Calculated properties

Within HSE06 hybrid DFT, a (100) slab of orthorhombic Ca$_{2}$MgNi$_{2}$ (space group Immm) (film 10.3 angstroms in thickness) is found to have a computed energy band gap of 0.00 eV.

Within DFT-LDA, an In-on-Ge substitution (site 7 of 9) in trigonal Sn$_{2}$Ge$_{9}$Si (space group P3m1) (1 of 36 replaced) (remark: doubtful) is found to have a total spin magnetic moment of the cell of 0.000 Bohr magnetons and a max. atomic spin moment m$_{s}$ of 0.000 Bohr magnetons.

Within optB88-vdW, the (100) surface of Sr2AlGeAs (space group P21/m) (14.6 Å film) is found to have an IP of 3.24 eV.

Within DD-RSH-CAM, a neutral Si-on-Ge antisite in GeSi5 (space group P-6m2) (48-atom cell) is found to have a computed widest DOS gap near the Fermi level E$_{F}$ of 0.835 eV and a computed gap between the highest occupied and lowest unoccupied levels of 0.835 eV.

A Ti-on-Bi substitution (next to 6 Te) in trigonal Bi$_{2}$Sb$_{4}$Se$_{3}$Te$_{6}$ (space group P3m1) (1 of 6 replaced) was studied in r2SCAN+rVV10, where its ΔE$_{sub}$ equals -1.23 eV.

orthorhombic CaAg$_{2}$GeS$_{4}$ (space group I222) was studied in DFT-LDA, where its computed minimum direct band gap equals 0.670 eV.

Within EAM (force field), rhombohedral Co$_{3}$Cu$_{2}$Al$_{2}$ (space group R3m) is found to have an arithmetic mean of the Voigt and Reuss shear moduli of 35.45 GPa, a Young's modulus (Voigt–Reuss–Hill average) of 93.97 GPa, a stiffness matrix element C11 of 144.4 GPa, a stiffness matrix element C12 of 65.26 GPa, a stiffness matrix element C13 of 54.16 GPa and a stiffness matrix element C33 of 172.1 GPa.

Within optB88-vdW, the neutral In vacancy (site 5 of 5) in monoclinic In$_{5}$GaPSb$_{5}$ (space group Cm) (36-atom simulation cell, with respect to the elemental phases) (remark: doubtful: it includes the strain energy of another functional's geometry) is found to have a formation energy E$_{f}$ of 1.20 eV.

Within r2SCAN meta-GGA, the neutral Zn vacancy (site 2 of 2) in monoclinic Cd$_{2}$ZnS$_{2}$Se (space group Cm) (24-atom simulation cell) is found to have a mean radial shift ⟨Δr⟩ of the defect's first neighbours (negative if inward) of 0.006 Å and a largest displacement of a host atom of 0.132 Å.

Within rMGGAC, orthorhombic Ba$_{2}$SrPd (space group Immm) is found to have an electronic density of states near the Fermi level (within about 0.4 eV) of 0.770 states/eV per atom.

Within r2SCAN+D3(BJ), a (11$\bar{2}$0) slab of rhombohedral Y$_{4}$RuCu$_{2}$Zn (space group R$\bar{3}$m) (film 12.2 angstroms in thickness) is found to have a WF of 3.28 eV.

A Ru-on-Co substitution in trigonal CoAuSn$_{2}$ (space group P$\bar{3}$m1) (1 of 9 replaced) was studied in r2SCAN+rVV10, where its electronic density of states near the Fermi level (within about 0.4 eV) equals 0.553 states/eV per atom.

Within DFT (PBEsol), a (010) slab of monoclinic MgNd$_{2}$TiO$_{6}$ (space group P2$_{1}$/c) (film 8.4 angstroms in thickness) is found to have a mean nearest-neighbor separation of 2.004 Å, a slab thickness d between the centres of the outermost atoms of 7.370 Å and a shortest interatomic contact of 1.829 Å.

Within DFT (PBEsol), LaScCu4 (10-10) (space group No. 191) (d_slab = 14.6 Å) is found to have an electronic density of states near the Fermi level (within about 0.2 eV) of 0.682 states/eV per atom.

Al substituting for Si in Ge5Si (space group P31m) (1 in 6) was studied in r2SCAN meta-GGA, where its lattice parameter a equals 6.880 Å, its lattice constant c equals 6.557 Å, its mean distance between the dopant and its 4 nearest neighbours equals 2.451 Å and its change in average atomic volume equals 0.590 %.

Within HSE06 hybrid DFT, the (100) surface of Nb2Pd (space group Fmmm) (9.0 Å film) (remark: doubtful: it includes the strain energy of another functional's geometry) is found to have a surface energy per unit area of 2.44 J/m^2.

Within r2SCAN meta-GGA, a (100) slab of tetragonal ZrAgAl (space group I4mm) (film 10.6 angstroms in thickness) is found to have a WF of 3.78 eV.

Within vdW-DF-C09, monoclinic La$_{2}$Ni$_{2}$Ga (space group C2/c) is found to have an electronic density of states near the Fermi level (within about 0.2 eV) of 0.718 states/eV per atom.

A (10-10) film of HfRhAs (about 11 Å thick (on the ordered crystal's own axes)) was studied in rev-vdW-DF2, where its WF equals 3.88 eV.

The neutral Te vacancy (site 6 of 9) in triclinic Zn$_{10}$STe$_{9}$ (space group P1) (40-atom simulation cell, with respect to the elemental phases) was studied in HSE06 hybrid DFT, where its formation energy E$_{f}$ equals 3.22 eV.

Within r2SCAN meta-GGA, a (11-20) film of VGaO2 (about 8 Å thick (on the ordered crystal's own axes), with In for the outermost Ga) (remark: doubtful) is found to have a total magnetic moment per atom of 0.11 Bohr magnetons per atom.

A neutral interstitial Ar atom in trigonal RbMgBiCl$_{6}$ (space group P312) (27-atom simulation cell, with respect to the elemental phases) was studied in DFT-LDA (remark: doubtful: it includes the strain energy of another functional's geometry), where its formation energy E$_{f}$ equals 0.21 eV.

Within DFT-LDA, a (110) slab of tetragonal Sc$_{5}$Ru$_{4}$Au (space group P4/mmm) (film 6.8 angstroms in thickness) is found to have an electronic density of states near the Fermi level (within about 0.2 eV) of 1.061 states/eV per atom.

Within WC, the (100) surface of Na5GaGe2 (space group P21/m) (11.1 Å film) is found to have a WF of 1.99 eV.